Simulation summary

Crystal & System & Functional & Remark & tr(ε$_∞$)/3 \\
\hline
tetragonal (P42/nmc) phase of ZrO$_2$ doped with Gd on 6.25% of cation sites, with 1.56% of the O sites vacant for charge compensation & clamped to the polar phase's (001) plane at -2% biaxial strain, in its own lowest orientation, one quasi-random Zr30Gd2O63 cell & r2SCAN+rVV10 & not checked against measurements & 5.06 \\